LDA gives wurtzite AlN doped with 25% In on the cation sites, with the dopants aligned in continuous columns along the c axis (stress-free, Al36In12N48 cell, uniform polarization reversal through the layered hexagonal structure) (remark: not checked against measurements) a switching barrier of 332.9 meV per formula unit, an energy of the reversed state relative to the start, with the dopants left in place of -0.2 meV per formula unit and a spontaneous polarization (half the charge switched along c) of 129.2 μC/cm².
PBEsol on r²SCAN+rVV10 geometries predicts that Ce_Hf at the 180° domain wall on (100) in polar orthorhombic Hf0.5Zr0.5O2 (space group Pca2_1) (with the tetragonal pattern reversed and the polar layers in register, cations ordered in planes that alternate along c, charge 0, defect at (0, 0, 0) of the non-polar parent's cell, one defect per 51 Å² of wall) (remark: not checked against measurements; the wall slides freely from some places) has a binding energy to the wall (positive if they attract) of 0.222 eV.
ωB97M-V//ωB97X-D3(BJ) gives gaseous NF3 (name: nitrogen trifluoride) a F 2p share of the orbital emptied by vertical ionization of 51 %, a N 2p share of the orbital emptied by vertical ionization of 30 %, a N 2s share of the orbital emptied by vertical ionization of 16 % and a root-mean-square radius of the orbital emptied by vertical ionization of 1.2 Å.
ωB97M-V/SMD//B3LYP-D4 predicts that the aqueous cleavage of the Si-O bond of SiF2-O in the ring SiF2O(SiH2O)2 (a cluster model of strained SiO2) by HF with H3O⁺ (3 further explicit waters, etchant at 1 mol/L, its parts already together, associative path) (remark: this method missed its lab check) has a gas-phase electronic part of the Gibbs energy barrier at 25 °C of 45.8 kJ/mol, a continuum solvation part of the Gibbs energy barrier at 25 °C of -61.4 kJ/mol, a zero-point part of the Gibbs energy barrier at 25 °C of 16.3 kJ/mol, a thermal enthalpy part of the Gibbs energy barrier at 25 °C of -1.2 kJ/mol and an entropic (-TΔS) part of the Gibbs energy barrier at 25 °C of 58.9 kJ/mol.